HSE06 run on Lu3Ga3Al2O12 (Ia-3d) finished: computed least direct gap = 5.71 eV, density = 7.42 g/cm³, energy above competing phases = -7 meV/atom
r²SCAN+rVV10 run on monoclinic Ac4Te5S (P2_1/m) finished: volume = 36.2 Å³/atom
r2SCAN run on RbBr3 (Pnma) finished: density = 3.74 g/cm³, cohesive energy = 2.25 eV/atom
HSE06 run on scheelite WCaO4 finished: magnetic moment = 0.00 μB/atom
r2SCAN run on rhombohedral NbMg3B6 (R3m) finished: density = 3.60 g/cm³, cohesive energy = 5.22 eV/atom, states at Fermi level = 0.22 per eV per atom
r²SCAN+rVV10 run on trigonal MgBi2Te4 (P3m1) finished: magnetic moment = 0.00 μB/atom
r²SCAN+U run on tetragonal MnCsCl4 (P4/mmm) finished: volume = 30.3 Å³/atom
HSE06 run on triclinic TaMgO2N (P-1) finished: formation energy = -2.27 eV/atom
PBE run on BeAlB (F-43m) finished: computed band gap = 0.00 eV
LDA against the same mixture run on TaNbS2Cl6 (P-1), compare: mixture finished: energy in LDA above the mixture of its competing phases = 74 meV per atom
PBE run on FeWN2 (P63/mmc) finished: magnetic moment = 0.00 μB/atom
r²SCAN+U run on spinel Ti2LiO4 (Fd-3m) finished: formation energy = -3.07 eV/atom